Computed values

With r²SCAN+SOC, we obtain for Pt at the Pd position (site 3 of 4) in TiPd₉Al₂ (space group P4/mmm) (1/36 substitution) an average DOS within approximately ±0.4 eV of the Fermi level of 0.586 states/eV per atom. With OFR2, we obtain for Mo at the Ir position in L12 NbIr₃ (1/24 substitution) an average DOS within approximately ±0.4 eV of the Fermi level of 0.481 states/eV per atom. Calculations on a neutral interstitial Li atom in Pb₈S₃SeTe₄ (space group R-3m) (32-atom simulation cell, with respect to the elemental phases) with SG4 (remark: doubtful: it includes the strain energy of another functional's geometry) yield an E_form of -0.62 eV. With HSE06, we obtain for Te substituting for S (next to 3 Sn) in a sheet of TaSn2S4Se2 (1 in 12) (remark: doubtful) a work function Φ of 5.43 eV. Calculations on a neutral Hf-site vacancy in ordered Hf₀.₅Zr₀.₅O₂ (space group I4₁md) (simulation box of 48 atoms) with r2SCAN yield a max. displacement of host atoms of 0.239 Å. Calculations on Au at the Mg position in MgMoN₂ (space group P6₃/mmc) (1/8 substitution) with PBEsol yield a calculated largest energy gap near the Fermi level of 0.620 eV and a calculated electronic gap between occupied and empty levels of 0.000 eV. Calculations on Cs₂MoO₂S₂(001) surface (space group C2/c) (4.4 Å thick) with r2SCAN yield a calculated bandgap energy of 2.98 eV. With r²SCAN+D3(BJ), we obtain for a neutral interstitial H atom in Al₃PAs₂ (space group I-4m2) (30-atom simulation cell, with respect to the elemental phases) (remark: doubtful: the run may have ended in a false, metastable or unconverged electronic or spin state) an E_form of 2.21 eV. Calculations on the (100) surface of HfTaGe (space group P4/nmm) (9.5 Å film) with PBEsol yield a work function Φ of 4.25 eV. Calculations on Sb at the P position (next to 2 Sc and 4 Zr) in ScZrP₂ (space group P4/mmm) (1/16 substitution) with r²SCAN+SOC yield an average DOS within approximately ±0.4 eV of the Fermi level of 0.324 states/eV per atom. With vdW-DF-cx, we obtain for Cd substituting for Sb (5-fold site) in Ca2Rh4InSb3 (space group C222) (1 in 9) an average DOS within approximately ±0.4 eV of the Fermi level of 0.580 states/eV per atom. Calculations on a sheet of LiZnCl3 (space group C2/m) (1 layer) with rVV10 yield an energy of cleavage of 0.25 J/m². With HSE06, we obtain for AlGeO3 (space group P-31m) an electron effective mass of 0.41 m0. With PBEsol+D3(BJ), we obtain for Cu₃PS₂Se₂ (space group Pmn2₁) a calculated largest energy gap near the Fermi level of 0.677 eV and a calculated electronic gap between occupied and empty levels of 0.677 eV. Calculations on ZrTi₂Co₂Si₃ (space group Cmcm) with r²SCAN+rVV10 (remark: doubtful: it includes the strain energy of another functional's geometry) yield a ΔE_mix vs. Cmcm Zr₃Co₂Si₃ and Cmcm Ti₃Co₂Si₃ of 11.41 meV per atom. Calculations on MgAu₂AgAl₂(10-10) surface (space group P-3m1) (15.5 Å thick) with BLYP yield a work function Φ of 4.11 eV. Calculations on the (110) surface of Ni3AsS (space group Pmc21) (9.5 Å film) with PBEsol yield a work function Φ of 4.85 eV. With HSE06, we obtain for Y₂PdAs₂(10-10) surface (space group P6₃mc) (11.0 Å thick) a work function Φ of 3.70 eV. Calculations on a sheet of FeNb2S6 (space group C2/m) (1 layer) with rVV10 yield a work function Φ of 5.76 eV. Calculations on InAlSeS (space group Pnma) with r²SCAN+rVV10 yield an electron effective mass of 0.25 m0. With optB88-vdW, we obtain for a neutral Cd-on-Hg antisite defect (next to 1 Se and 3 Te) in Cd₄Hg₂SeTe₅ (space group P3m1) (36-atom simulation cell, with respect to the elemental phases) (remark: doubtful: it includes the strain energy of another functional's geometry) an E_form of -0.80 eV. With TM, we obtain for SnW2MoS8 (space group Pmm2) an average DOS within approximately ±0.4 eV of the Fermi level of 0.213 states/eV per atom. With r2SCAN, we obtain for Pb substituting for Ge (site 2 of 2) in BeZnGe2N4 (space group I-4) (1 in 10) a substitution energy E_sub of 3.20 eV. With PBEsol, we obtain for a free-standing 2D crystal of GeSbTe₃ a work function Φ of 4.87 eV. Calculations on the (10-10) surface of CaNi2Ga (space group P63/mmc) (10.6 Å film) with r2SCAN yield a surface energy γ of 1.72 J/m². With PBEsol, we obtain for H at the O position (site 2 of 4) in copper(II) selenate (space group P-1) (1/24 substitution) a net μ_spin per cell of 5 Bohr magnetons and a maximum local spin moment of 0.613 Bohr magnetons. With r2SCAN, we obtain for a neutral Cd-site vacancy (site 1 of 3) in MgCd₃Hg₂Te₆ (space group P3m1) (simulation box of 36 atoms) a calculated largest energy gap near the Fermi level of 0.513 eV and a calculated electronic gap between occupied and empty levels of 0.000 eV. With r2SCAN, we obtain for a neutral Cu-on-Pt antisite in PtCu5 (space group Cm) (36-atom cell) an average outward relaxation of the first-neighbor shell around the defect of -0.034 Å and a max. displacement of host atoms of 0.050 Å. Calculations on a (010) surface slab of AcLaS₄ (with a thickness of about 8 Å, orientation given in the ordered crystal's own axes) with PBEsol yield a lattice parameter a of 7.607 Å, a length of lattice vector b of 8.040 Å, a mean NN distance of 2.589 Å and an out-of-plane distance between the outermost atoms of 5.244 Å. With r²SCAN+SOC, we obtain for the (101) surface of TiTaSi (space group P4/nmm) (9.6 Å film) a work function Φ of 3.35 eV. With HSE06, we obtain for the (110) surface of SnPtO4 (space group I41md) (4.6 Å film) a calculated Eg (direct) of 2.180 eV. Calculations on a neutral Ga-on-Cu antisite defect in Y₂Pd₄CuGa₃ (space group P-4m2) (simulation box of 40 atoms) with HSE06 yield an average DOS within approximately ±0.4 eV of the Fermi level of 0.432 states/eV per atom.